formula, symmetry, case, method, remark, result
hexagonal La2O3, "P-3m1, trigonal", "point defect Ni_La, charge -1, spin 1, about C3v symmetry, nucleus: La with 7 O at 2.37 to 2.86 Å, 3.94 Å from the atom with the most spin, mean of 6 alike", r2SCAN on HSE06 geometries, -, net spin on the atom (in its Voronoi cell) 0.002 electrons
amorphous indium zinc oxide with an atomic In:Zn ratio of 1:2, -, "Zn atom (bonded to 5 O; 3.66 Å from the defect) at an O vacancy holding two H (charge 0; as two H on metals; the missing O was bonded to 2 In and 1 Zn; nearest metals Zn at 1.8 Å, In at 1.9 Å, In at 2.4 Å, In at 3.1 Å and Zn at 3.6 Å)", HSE06 on r2SCAN geometries, such values missed their lab check; a learned potential made the glass, quadrupole coupling C_Q of ⁶⁷Zn -29.9 MHz
diamond cubic Si, "Fd-3m, cubic", "(Sb_Si–Te_Si) defect complex, net spin 0 μB at charge +3 and 1 μB at charge +2", HISS + one-dimensional multiphonon theory with HSE06 coupling, "the pair isn't bound at some charges; depends on where the coupling is taken; such values missed their lab check badly, and real capture can be far faster", direct multiphonon capture cross-section at 300 K (hole capture at charge +2) 8.7e-20 cm²
an extra Y atom in organosilicate glass (SiCOH) with one methyl group to each Si, -, mean over cells' lowest sites, DFT-r2SCAN, not checked against measurements; the glass is a bond-switching model, transition level above valence band (+2/+1) 1.09 eV; transition level above valence band (+1/0) 4.62 eV
Ti5Si3, P63/mcm, "Br trapped at a vacancy of Si, Br next to 9 Ti and 2 Si, including the vacancy's formation, Br taken from Br2 gas, removed Si referred to the pure element", r2SCAN+rVV10 on rescaled r2SCAN geometries, not checked against measurements, solution energy (without zero-point energy) 1.67 eV; solution energy (with zero-point energy from r2SCAN) 1.69 eV
B1 MgO, -, "(N_O–Ti_Mg) defect complex, charge 0, spin 1/2, about C4v symmetry, nucleus: Ti with 1 N at 1.89 Å and 5 O at 2.13 to 2.20 Å, part of the defect and with the most spin", DFT-HSE06, not checked against measurements, quadrupole coupling eQVzz/h of ⁴⁷Ti 5.93 MHz; field-gradient asymmetry η 0.00
Si0.5Ge0.5(100)(2×1) with one Cl per dimer atom, -, "etch step (*Ge)SiCl3 + Cl(g) → *Ge• + SiCl4(g) (Cl• breaking the last Si-Ge back bond, from the Si side; once the site has reacted with 2 Cl2), at a site where one Si atom starts bonded to Cl at 2.07, Cl at 2.07, Cl at 2.09, Cl at 2.68, Ge at 2.55 Å, 1.22 nm² cell", transition-state theory on HSE06-D3(BJ)//r2SCAN+rVV10 with a ωB97M-V cluster correction, r2SCAN+rVV10 missed its lab check on barriers; includes the strain of a crowded layer; one random arrangement of the alloy; semilocal DFT tends to lower or remove radicals' barriers; without the halogen atom's spin-orbit coupling, "log10 of the rate of crossing the barrier in s⁻¹ (from the gas at 1 Torr, per free site, 25 °C) -3.3; log10 of the rate of crossing the barrier in s⁻¹ (from the gas at 1 Torr, per free site, 250 °C) 0.0; log10 of the rate of crossing the barrier in s⁻¹ (from the gas at 1 Torr, per free site, 600 °C) 1.8"
clean wurtzite ZnO(10-10) surface, -, "reaction SiH(NMe2)3 → SiH(NMe2)2* + NMe2* (dissociative adsorption), 1.34 nm² cell", rev-vdW-DF2//r2SCAN+rVV10, not checked against measurements, "adsorption energy before reaction (negative if bound) -2.03 eV; reaction energy (from the separated reactants to the product) -1.73 eV; reaction energy (from the separated reactants to the product, at the best site found) -2.33 eV"
bare bixbyite Sc2O3(111), -, "reaction Sc* + 3 CH3OH(g) → Sc vacancy holding 3 H + Sc(OCH3)3(g) at a top Sc atom (originally bonded to 5 O), 1.67 nm² cell", RPBE//r2SCAN+rVV10, r2SCAN+rVV10 missed its lab check on which materials etch, overall reaction energy per atom removed 0.98 eV
Al2Sc, "Fd-3m, cubic", "free-standing (111) nanofilm (thickness 1.96 nm), 17 atomic layers, both faces Al-terminated and cut 1.64 Å above the next Sc layer, 300 K, current along [1-21]", DFT-r2SCAN, not checked against measurements, ballistic conductance per width 10.4 G₀/nm; ballistic conductance per cross-sectional area 0.411 ×10¹⁵ S/m²; ratio to the bulk's ballistic conductance per area 0.751; ratio to the bulk's conductivity (at the same constant relaxation time) 0.643
Ni3Si, "Pm-3m, cubic", "disorder due to antisite defects, long-range order parameter 0.74, where 1 is ordered and 0 random, begun with parallel moments", DFT-PBEsol, -, density 8.11 g/cm³; volume change from the perfect crystal with as many sites (uncertain by 0.5 points or more) 1.0 %
bare rutile SnO2(110), -, "ordered monolayer of the thiol C10H5F17S (R-SH → RS* + H*, R = 1H,1H,2H,2H-perfluorodecyl, H* on a surface anion)", r2SCAN+rVV10 on rev-vdW-DF2 geometries, this kind of calculation missed its lab check; sensitive to the slab's thickness, "packing density with the lowest energy per molecule (out of 1.86, 2.33 and 3.11) 1.86 molecules/nm²"
a-SiO2 with 2.1 OSiMe3/nm² and 2.1 OH/nm², -, "O atom (in C5H10O2; bonded to H and C; donating an H bond to O) of reacted tBuCOOH (turned into C6H13O2 (with CH3 from the slab, on Si)), coverage 0.69 per nm²", r2SCAN ΔSCF on r2SCAN+rVV10 geometries, "not checked against measurements; one small patch, and a learned potential made the glass; the surface is metastable, as it has a lower form; other products may be lower", core-level O 1s binding-energy shift (relative to O bonded to H and C in gaseous tBuCOOH) -2.72 eV; initial-state part of the O 1s shift (relative to O bonded to H and C in gaseous tBuCOOH) -1.63 eV; final-state (screening) part of the O 1s shift (relative to O bonded to H and C in gaseous tBuCOOH) -1.09 eV
RhAl, "Pm-3m, cubic", "point defect Ga_Rh, rich limits set by the pure elements or spontaneous vacancies, ignoring other compounds", RPBE on r2SCAN geometries, not checked against measurements, "solution energy (Rh-rich, Ga from bulk Ga) 2.89 eV; solution energy (Al-rich, Ga from bulk Ga) 1.31 eV"
cubic Y2O3, Ia-3, "Mn on Y's site, on the Y site with 6 O neighbours at a mean 2.28 Å, net spin 3 μB at charge +1 and 4 μB at charge 0", DFT-r2SCAN, -, mass-weighted displacement ΔQ between the charge states (+1/0) 2.93 amu^½ Å; largest displacement of an atom between the charge states (+1/0) 0.39 Å
bimolecular gas-phase addition step HI + OsO4 → OsO3(OH)I, -, -, ωB97M-V//ωB97X-D3(BJ), not checked against measurements, reaction enthalpy at 298 K 48.4 kJ/mol; Gibbs energy of reaction at 100 °C and 1 bar 95.4 kJ/mol; Gibbs energy of reaction at 200 °C and 1 bar 108.3 kJ/mol; Gibbs energy of reaction at 300 °C and 1 bar 121.2 kJ/mol; Gibbs energy of reaction at 400 °C and 1 bar 133.9 kJ/mol
reactant complex of the gas-phase protolysis Pt(CH3)2(cod) + CH3CH(CH3)OH → Pt(CH3CH(CH3)O)(CH3)(cod) + CH4, -, "singlet; cod: 1,5-cyclooctadiene", r2SCAN-D4//ωB97X-D3(BJ), not checked against measurements, enthalpy at 298 K relative to the separated reactants -29.5 kJ/mol
reaction AlH3(N(CH3)3)* → AlH3* + N(CH3)3* on Al/Sc-terminated Al3Sc(111) precovered with 2.5 Me-amd per nm², -, "2.03 nm² cell, Me-amd: N,N'-dimethylacetamidinate", harmonic transition-state theory on r2SCAN+rVV10//rev-vdW-DF2, "the same calculation in rev-vdW-DF2 missed its lab check on clean surfaces' barriers; the layer rearranges into a higher form than its reference, and a lower one may exist; only an estimate, as no saddle converged; may be too fast, as any rise to the separated fragments isn't counted", "log10 of the reaction probability per collision from the gas (300 °C, if the layer doesn't block it) 0.0"
alpha-GaN, -, "(Ca_Ga–Cd_Ga) defect complex, charge +1, spin 3/2, about C1 symmetry, nucleus: Ca with 4 N at 2.19 to 2.26 Å, part of the defect, 2.26 Å from the atom with the most spin", DFT-HSE06, a state with opposed spins is lower; the ground state is unsure; the isotropic part lacks core polarization, isotropic ⁴³Ca hyperfine coupling a -8.48 MHz; axial ⁴³Ca hyperfine coupling b (A∥ = a + 2b) -1.99 MHz
cation-codoped polar orthorhombic ZrO2 containing La (6.25% of cation sites) and Nb (6.25% of cation sites), -, "(001) film at 0% biaxial strain, one quasi-random Zr28La2Nb2O64 cell", r2SCAN+rVV10, -, mean bond length of Nb 2.039 Å
"bare NiSi(010), in the setting Pnma, whose b is the shortest axis", -, "surface Ni atom (bonded to 4 Si, and to Sn of the adsorbate; 0.1 Å above the adsorbate-free surface's top heavy atom) beside reacted Sn(NMe2)4 (split into C6H18N3Sn (on Ni and Si) and C2H6N (on Si)), coverage 0.44 per nm²", r2SCAN on r2SCAN+rVV10 geometries, "the thin slab distorts; the surface is metastable, as it has a lower form; other products may be lower", "Bader charge of Ni (ground state) -0.52 e; Bader charge of Ni (with the core hole, counting its charge) -0.14 e"
zinc-blende GaP, F-43m, "Rh on Ga's site, net spin 1 μB at charge +1 and 0 μB at charge 0", DFT-HSE06, "the spin is unsure; a lower electronic state was found; other motions may carry the capture; the carrier changes its orbital on the way; such barriers missed their lab check, and real ones can be far lower", Marcus capture barrier (electron capture at charge +1) 2.06 eV
bulk AlF3, R-3c, etch reaction AlF3(s) + iPrOH(g) → AlF2(OiPr)(g) + HF(g), HSE06-D3(BJ)//r2SCAN+rVV10, only r2SCAN+rVV10 has a lab check's verdict, overall reaction energy per atom removed 3.57 eV
bare m-ZrO2(001) in a rearranged geometry after 1:2 exchange of oxygen for bromine at 0.9 O sites/nm², -, "reaction O(surface) + 2 HBr(g) → 2 Br(surface) + H2O(g), 1.07 nm² cell", r2SCAN+rVV10, not checked against measurements, mean reaction energy (from zero up to this coverage) -3.13 eV
amorphous In-Ga-Zn oxide (In:Ga:Zn = 1:1:4), -, "O atom (bonded to 1 In and 3 Zn; 3.54 Å from the defect) at an O vacancy (charge +2; the missing O was bonded to 1 Ga and 3 Zn; nearest metals Ga at 1.8 Å, Zn at 2.0 Å, Zn at 2.3 Å, Zn at 2.5 Å and Ga at 2.9 Å)", HSE06 on r2SCAN geometries, such values missed their lab check; a learned potential made the glass, quadrupole coupling C_Q of ¹⁷O -1.54 MHz
RuCl2(CO)3* + AlH2* → RuCl(CO)3* + AlH2Cl* on RuAl(110) (Al/Ru termination), -, -, r2SCAN+rVV10//rev-vdW-DF2, the same calculation in rev-vdW-DF2 missed its lab check; the slab's lower magnetic state isn't used, activation barrier from the separately adsorbed reactants 0.95 eV
dissociation of adsorbed (CH3)2NNH2 to adsorbed N(CH3)2 and NH2 on the Mo(110) surface with (CH3)3CN preadsorbed at a coverage of 2.9 nm⁻², -, 1.75 nm² cell, harmonic transition-state theory on RPBE//rev-vdW-DF2, "may be too fast, as any rise to the separated fragments isn't counted; the reactant is unbound in this method, so this means little", log10 of the forward rate constant in s⁻¹ (200 °C) 4.6; log10 of the forward rate constant in s⁻¹ (300 °C) 5.9; log10 of the forward rate constant in s⁻¹ (400 °C) 6.9
4H-SiC, -, "defect pair of Si-site vanadium and the C self-interstitial, 4H polytype, charge +2, spin 1/2, on the quasi-cubic site of Si, about Cs symmetry, nucleus: Si with 4 C at 1.87 to 1.88 Å, 3.27 Å from the atom with the most spin, mean of 2 alike", DFT-HSE06, the isotropic part lacks core polarization, principal ²⁹Si hyperfine value (smallest in size) -18.4 MHz; principal ²⁹Si hyperfine value (middle in size) -18.5 MHz; principal ²⁹Si hyperfine value (largest in size) -24.0 MHz
HfO2, Pca21, "Si on Hf's site next to a vacancy of O, charge +1, spin 1/2, on the O site with 4 Hf at a mean 2.18 Å, about C1 symmetry, nucleus: O with 4 Hf at 2.12 to 2.23 Å, 2.21 Å from the atom with the most spin", DFT-HSE06, the electron may be partly the host's own, isotropic ¹⁷O hyperfine coupling a -13.4 MHz; axial ¹⁷O hyperfine coupling b (A∥ = a + 2b) -3.92 MHz; quadrupole coupling eQVzz/h of ¹⁷O -1.35 MHz; field-gradient asymmetry η 0.38; net spin on the atom (in its Voronoi cell) 0.060 electrons; net s spin on the atom (in its PAW sphere) 0.001 electrons
H_i near a-SiO2 on β-Ga2O3(010), -, "0.0 Å into the β-Ga2O3 from interface 2, bonded to 1 O at charge +1, bonded to 1 Ga at charge -1", DFT-r2SCAN, "one site in one model; one charge is only metastable; the H stays a proton, with its electrons on the stack's own atoms; the same calculation in HSE06 missed its lab check", transition level above valence band of β-Ga2O3 (+1/0) 3.43 eV; transition level above valence band of β-Ga2O3 (0/-1) 3.33 eV
2H-AlN, -, "(Ca_Al–Ca_Al) defect complex, charge -1, spin 1/2, about Cs symmetry, nucleus: Al with 4 N at 1.87 to 1.90 Å, 4.5 Å from the atom with the most spin, mean of 2 alike", DD-PBE0 on HSE06 geometries, -, net spin on the atom (in its Voronoi cell) 0.004 electrons
α-Al2O3, R-3c, "Y on Al's site next to Zr on Al's site, charge -1, spin 1, about C1 symmetry, nucleus: Y with 6 O at 2.10 to 2.30 Å, part of the defect, 2.7 Å from the atom with the most spin", r2SCAN on HSE06 geometries, -, net spin on the atom (in its Voronoi cell) 0.329 electrons